{"formula": "Ca3Mg4", "sg": "P63/m", "case": "(0001) surface, 8.2 Å film", "xc": "TM", "work function Φ [eV]": 3.34}
{"formula": "LiH2SeI", "sg": "Pmma", "case": "neutral I vacancy, 40-atom cell", "xc": "PBEsol", "total spin moment per cell [μ_B]": 1, "maximum site-projected spin moment [μ_B]": 0.062}
{"formula": "Sc3RuAg2", "sg": "P4/mmm", "case": "neutral Ru vacancy, 24-atom cell, from the pure elements", "xc": "PET-MAD-S 1.6 (machine-learned potential)", "defect formation energy [eV]": 2.00}
{"formula": "Sn₂In₃IrLa₃", "sg": "P31m, No. 157", "case": "Ir_In⁰, 27-atom cell, from the pure elements", "xc": "r²SCAN", "defect formation energy [eV]": 0.96}